Simulation summary

Crystal  Space group  System  Functional  Binding energy of the complex for Mg_{Hf}′′ + H_{i}^• → (Mg_{Hf}–H_{i})′ (energy released on pairing) [eV]  Binding energy of the complex for Mg_{Hf}′′ + H_{i}′ → (Mg_{Hf}–H_{i})′′′ (energy released on pairing) [eV]
o-hafnium dioxide  Pca21, orthorhombic  Mg_{Hf}-H_{i} pair  HSE06  0.87  -0.06